{"formula": "Sc₄Pt₂AgZn(112̄0)", "sg": "No. 166", "case": "thickness t = 11.6 Å", "xc": "SevenNet-0 (machine-learned potential)", "surface energy [J/m2]": 1.0}
{"formula": "Y2CS", "sg": "R-3m", "xc": "HSE", "calculated widest gap near the Fermi level [eV]": 0.440, "calculated gap between filled and empty levels [eV]": 0.440}
{"formula": "Ni₇Si₃(100)", "sg": "No. 12", "case": "thickness t = 6.0 Å", "xc": "r²SCAN", "work function [eV]": 4.8}
{"formula": "Sc₂ZnO₄", "sg": "No. 160", "case": "neutral V_Sc defect (6-fold site), 28-site supercell", "xc": "RS-DDH", "calculated widest gap near the Fermi level [eV]": 2.995, "calculated gap between filled and empty levels [eV]": 1.712, "net spin moment of the cell [μB]": 3, "largest spin moment on one atom [μB]": 0.728}
{"formula": "MnP-type IrSi", "sg": "Pnma", "case": "(010) surface, 8.1 Å film", "xc": "GGA-PBEsol", "density of states within about 0.2 eV of the Fermi level [states/eV per atom]": 0.589}
{"formula": "ZrCo₂Ni₄", "sg": "No. 139", "xc": "GGA-PBEsol", "bulk modulus [GPa]": 208}
{"formula": "Y₆VO₁₂", "sg": "No. 148", "case": "neutral Cuᵢ defect, 38-site supercell", "xc": "GGA-PBEsol", "largest shift of a host atom [Å]": 0.285}
{"formula": "KAg2PSe4", "sg": "I-42m", "case": "(100) surface, 13.7 Å film", "xc": "r²SCAN", "surface energy [J/m2]": 0.2}